Formula, Space group, Functional, net magnetization [μ_B/atom]
Cs₃BSb₂, "P2₁/c, #14", r2SCAN+rVV10, 0.00
SrHg3Bi, Cm, DFT-r2SCAN, 0.00
CdSiP₂O₈, "C2/m, #12", DFT-r2SCAN, 0.00
PtGaSi, F-43m, DFT-PBEsol, 0.00
Au₂Rb, "Pmma, #51", r2SCAN+rVV10, 0.00
Cs2RbSbO3, P21, DFT-r2SCAN, 0.00
PtNa₂As₂, "P4/mbm, #127", DFT-r2SCAN, 0.00
Ba2BiSbAs, Imm2, r2SCAN+rVV10, 0.00
SnNbTa, "I4/mmm, #139", DFT-r2SCAN, 0.00
NbNaO₃, "R3m, #160", DFT-r2SCAN, 0.00
ThTe, "I4₁md, #109", DFT-r2SCAN, 0.00
RhAs₂, "P2₁/c, #14", r2SCAN+rVV10, 0.00